Calculated properties

When tantalum on the hafnium site near the interface of a-HfO₂ on a-SiO₂ (0.1 Å into the amorphous HfO2 from interface 2, at a site bonded to 7 O) is calculated with HSE06 (remark: one site in one model; shallow levels aren't counted; includes a wider rearrangement of the stack), the stable charge with the Fermi level at the VBM of amorphous HfO2 is 1 e and the stable charge with the Fermi level at the CBM of amorphous HfO2 is -4 e.